Computed values

ordered Ba0.75Sr0.25Si2 in Cmmm / PBEsol / formation energy -0.39 eV per atom
NbMo3N4 in P2/m / PBEsol (remark: doubtful: it includes the strain energy of another functional's geometry) / formation energy -0.79 eV per atom
TiWGe2Si2 in C2 / PET-OMat-S (machine-learned potential) / formation energy -0.28 eV per atom
BaSrTi2O6 in Fm-3m / PBE (remark: doubtful: it includes the strain energy of another functional's geometry) / formation energy -3.07 eV per atom